Crystal, Case, Functional, Smallest bond length between C of the adsorbate and Ir of the surface [Å], Longest iridium-carbon bond length in the adsorbate [Å], Longest C-C bond length in the adsorbate [Å]
Ir(cod)Cp adsorbed on Ir(100), "cod: 1,5-cyclooctadiene", rev-vdW-DF2, 2.16, 2.36, 1.54